Calculations on the surface reaction CH3CNC_ads → CH2CNC_ads + H_ads on single-crystal Ru(0001) with r2SCAN+rVV10//rev-vdW-DF2 (remark: not checked against measurements) yield a ΔE of reaction with adsorbates at infinite separation of -0.26 eV.